First-principles data

rhombohedral NaCeS<sub>2</sub> (space group R-3m, no. 166) | r²SCAN | elastic constant C<sub>11</sub> 95.5 GPa | elastic constant C<sub>12</sub> 27.6 GPa | elastic constant C<sub>13</sub> 22.7 GPa | elastic constant C<sub>33</sub> 55.4 GPa | elastic constant C<sub>44</sub> 22.1 GPa | elastic constant C<sub>14</sub> 1.7 GPa
orthorhombic Sr<sub>3</sub>Ag<sub>3</sub>Zn<sub>8</sub> (space group Immm, no. 71) | r²SCAN | elastic constant C<sub>11</sub> 90.9 GPa | elastic constant C<sub>12</sub> 41.9 GPa | elastic constant C<sub>13</sub> 42.8 GPa | elastic constant C<sub>22</sub> 68.1 GPa | elastic constant C<sub>23</sub> 45.3 GPa | elastic constant C<sub>33</sub> 84.4 GPa
triclinic Sr<sub>4</sub>HfN<sub>4</sub> (space group P-1, no. 2) | r²SCAN | elastic constant C<sub>45</sub> 2.3 GPa | elastic constant C<sub>46</sub> -1.6 GPa | elastic constant C<sub>56</sub> -0.9 GPa
tetragonal Sr<sub>2</sub>IrPd<sub>3</sub>Sn<sub>4</sub> (space group P-4m2, no. 115) | r²SCAN | elastic constant C<sub>11</sub> 120 GPa | elastic constant C<sub>12</sub> 48.1 GPa | elastic constant C<sub>13</sub> 78.7 GPa | elastic constant C<sub>33</sub> 123 GPa | elastic constant C<sub>44</sub> 29.4 GPa | elastic constant C<sub>66</sub> 12.0 GPa
monoclinic Sc<sub>6</sub>AsS<sub>5</sub> (space group C2/m, no. 12) | r²SCAN | elastic constant C<sub>46</sub> 29.5 GPa
tetragonal ZrNbGa<sub>6</sub> (space group P4/mmm, no. 123) | r²SCAN | elastic constant C<sub>11</sub> 236 GPa | elastic constant C<sub>12</sub> 98.3 GPa | elastic constant C<sub>13</sub> 48.5 GPa | elastic constant C<sub>33</sub> 239 GPa | elastic constant C<sub>44</sub> 90.2 GPa | elastic constant C<sub>66</sub> 131 GPa
tetragonal Y<sub>2</sub>ZnSb<sub>4</sub> (space group P-4m2, no. 115) | r²SCAN+rVV10 | elastic constant C<sub>11</sub> 125 GPa | elastic constant C<sub>12</sub> 53.9 GPa | elastic constant C<sub>13</sub> 50.0 GPa | elastic constant C<sub>33</sub> 68.8 GPa | elastic constant C<sub>44</sub> 35.5 GPa | elastic constant C<sub>66</sub> 55.1 GPa
SrBiAs (space group P21/m) | r²SCAN+rVV10 | elastic constant C<sub>46</sub> 0.5 GPa
tetragonal HfZr<sub>2</sub>Zn (space group P4/mmm, no. 123) | r²SCAN | elastic constant C<sub>11</sub> 159 GPa | elastic constant C<sub>12</sub> 60.7 GPa | elastic constant C<sub>13</sub> 91.8 GPa | elastic constant C<sub>33</sub> 119 GPa | elastic constant C<sub>44</sub> 77.6 GPa | elastic constant C<sub>66</sub> 36.6 GPa
Mg2OS (space group Pmmn) | r²SCAN | elastic constant C<sub>11</sub> 160 GPa | elastic constant C<sub>12</sub> 58.6 GPa | elastic constant C<sub>13</sub> 48.4 GPa | elastic constant C<sub>22</sub> 229 GPa | elastic constant C<sub>23</sub> 67.1 GPa | elastic constant C<sub>33</sub> 180 GPa
monoclinic YMg<sub>5</sub>Ag<sub>6</sub> (space group P2/m, no. 10) | r²SCAN | elastic constant C<sub>44</sub> 33.5 GPa | elastic constant C<sub>55</sub> 13.5 GPa | elastic constant C<sub>66</sub> 40.1 GPa | elastic constant C<sub>15</sub> -0.9 GPa | elastic constant C<sub>25</sub> 0.8 GPa | elastic constant C<sub>35</sub> -0.6 GPa
monoclinic Mg<sub>4</sub>Pd<sub>2</sub>In<sub>3</sub> (space group C2/m, no. 12) | r²SCAN | elastic constant C<sub>46</sub> -12.3 GPa